Calculated properties

Task: estimate the PBEsol result for CsKAgInCl6 in P4/nmm.
Answer: formation enthalpy -1.4 eV/atom

Task: estimate the PBEsol result for NaFeO2 in C2/m (+2% biaxial strain in the (001) plane).
Answer: largest single-site spin moment (m_max) 3.656 Bohr magnetons, strain-induced change in total energy 6.995 meV per atom and average in-plane stress (tensile positive) 5.442 GPa
As measured, unstrained NaFeO2 (β, Pna21) has an ordered moment of 4.2 μB (for Fe, 290 K).

Task: estimate the PBE result for hexagonal cadmium zinc sulfide CdZnS2 in P-6m2, No. 187 (started as Amm2).
Answer: energy relative to the P-6m2 phase 0.00 meV per atom

Task: estimate the PBE result for monoclinic H4CoO2BrCl in Cm, No. 8 (no spin) (remark: doubtful).
Answer: b-axis length 8.386 Å

Task: estimate the r2SCAN result for orthorhombic Mo-Pt-Ni-Al compound MoPtNiAl3 in Amm2, No. 38 (on the lattice of CoPtNiAl3).
Answer: calculated Eg 0.0 eV

Q: What does PBE give for Sc6GaN7 in Immm (-1% biaxial strain in the (100) plane)?
A: The calculated smallest valence-to-conduction band gap at the same k-point is 0.407 eV.

Task: estimate the PBE result for tetragonal strontium hafnium titanium oxide Sr2HfTiO6 in P4/m, No. 83.
Answer: hole eff. mass (directional harmonic avg.) 1.271 m_0

Q: What does PBEsol give for orthorhombic Mg2CdAsP in Pmm2, No. 25 (remark: doubtful: the average over energy may be far from the value at the Fermi level itself, and can even change the other way)?
A: The mean density of states in a window of roughly ±0.4 eV centred on EF is 0.135 states/eV per atom.

Q: What does AM05 give for cubic W in Im-3m, No. 229?
A: The mean density of states in a window of roughly ±0.2 eV centred on EF is 0.451 states/eV per atom and the mean magnitude of the group velocity on the Fermi surface is 8.265 10⁵ m/s.

Task: estimate the r2SCAN result for a 2D slab of Sc2SeTe2 (+3% uniaxial strain in its plane, at right angles to a shortest lattice vector).
Answer: ionization potential (IP) 5.7 eV

Q: What does CHGNet 0.3.0 (machine-learned potential) give for orthorhombic Fe-Pt-Ni compound FePt2Ni in Cmmm, No. 65 (+2% biaxial strain in the (001) plane)?
A: The V/N is 14 A^3/atom.

Task: estimate the PBEsol result for rock-salt LaSb in Fm-3m.
Answer: unit-cell edge length a 6.452 Å, crystallographic density Dx 6.447 g/cm^3 and ⟨dNN⟩ 3.226 Å
Experimentally, LaSb (Fm-3m) has a = 6.47 Å (rock-salt).

Q: What does PBE give for monoclinic Ge5STe4 in Cm, No. 8?
A: The electron band mass is 0.22 m_0.

Q: What does GFN1-xTB (tight binding) give for monoclinic titanium niobium molybdenum sulfide Ti2NbMoS8 in C2/m, No. 12 (-1% biaxial strain in the (100) plane)?
A: The mean density of states in a window of roughly ±0.4 eV centred on EF is 0.921 states/eV per atom.

Q: What does PBE give for hexagonal SiO2 in P6222, No. 180?
A: The energy relative to the P1 phase is -28.29 meV per atom.

Task: estimate the SevenNet-l3i5 (machine-learned potential) result for tetragonal La-Mn-Zn compound LaMnZn2 in P4/mmm, No. 123 (-2.25% biaxial strain in the (001) plane).
Answer: V/N 19 A^3/atom

Task: estimate the SevenNet-0 (machine-learned potential) result for TiMoCo6 in P4/mmm.
Answer: formation enthalpy -0.2 eV/atom

Task: estimate the PET-OMat-S (machine-learned potential) result for orthorhombic Ti-Ta-Al compound Ti3TaAl8 in Imm2, No. 44.
Answer: V/N 16 A^3/atom

Q: What does PBEsol give for trigonal CaGeCO in P3m1, No. 156?
A: The mean density of states in a window of roughly ±0.2 eV centred on EF is 0.939 states/eV per atom and the mean magnitude of the group velocity on the Fermi surface is 1.703 10⁵ m/s.

Q: What does rSCAN give for CrB-type MoB (at 10 GPa)?
A: The mean density of states in a window of roughly ±0.2 eV centred on EF is 0.405 states/eV per atom and the mean magnitude of the group velocity on the Fermi surface is 6.261 10⁵ m/s.

Q: What does PBEsol give for a 2D slab of ZnGeCl6 (on the lattice of CdGeCl6)?
A: The ionization potential (IP) is 7.8 eV.

Q: What does PBE give for rhombohedral magnesium osmium oxide MgOsO3 in R-3, No. 148?
A: The V/N is 11 A^3/atom.

Q: What does PBEsol give for tetragonal lithium vanadium selenide Li2VSe2 in P-4m2, No. 115 (spins ferromagnetic)?
A: The mean density of states in a window of roughly ±0.4 eV centred on EF is 0.442 states/eV per atom, the spin polarization ratio near the Fermi energy is 87.29 % and the largest single-site spin moment (m_max) is 2.483 Bohr magnetons.

Q: What does vdW-DF give for tetragonal rubidium potassium manganese fluoride RbK2Mn2F7 in I4/mmm, No. 139 (+1% biaxial strain in the (001) plane) (remark: not the ground state)?
A: The largest single-site spin moment (m_max) is 4.639 Bohr magnetons.

Task: estimate the PBEsol result for monoclinic Ge2OF5 in C2/m, No. 12.
Answer: V/N 11 A^3/atom

Q: What does rVV10 give for monoclinic molybdenum tin sulfide MoSnS4 in P2/m, No. 10?
A: The mean density of states in a window of roughly ±0.2 eV centred on EF is 0.383 states/eV per atom, the shear modulus (VRH average) is 25.69 GPa, the Young's modulus E in the Hill approximation is 64.07 GPa and the VRH Poisson's ratio is 0.247.

Q: What does TPSS give for Nb2CAs MAX phase in P63/mmc, No. 194 (+0.75% biaxial strain in the (0001) plane)?
A: The calculated Eg is 0.0 eV.
In the lab, unstrained Nb2CAs (MAX phase, P63/mmc) shows a band gap of 0 eV (a metal, no gap).

Q: What does optB86b-vdW give for hexagonal tantalum tungsten oxide TaWO4 in P-6m2, No. 187?
A: The mean density of states in a window of roughly ±0.2 eV centred on EF is 0.502 states/eV per atom.

Q: What does PBE give for orthorhombic ruthenium boride RuB4 in Pnnm, No. 58 (at 8 GPa)?
A: The mean density of states in a window of roughly ±0.2 eV centred on EF is 0.247 states/eV per atom.

Q: What does PBE give for monoclinic Ti6CN5 in C2/m, No. 12 (+1.5% biaxial strain in the (001) plane)?
A: The maximum distance from N to its first-shell neighbors is 2.185 Å and the strain component in the direction normal to (001) is -0.822 %.

Task: estimate the PBEsol result for Al2CO in P-6m2 (at 9 GPa).
Answer: change in cell volume -4.503 %

Task: estimate the PBEsol+U result for rhombohedral magnesium manganese oxide Mg4MnO5 in R-3m, No. 166 (-0.8% uniaxial strain along [0001]).
Answer: magnetic moment per atom 0.5 μ_B/atom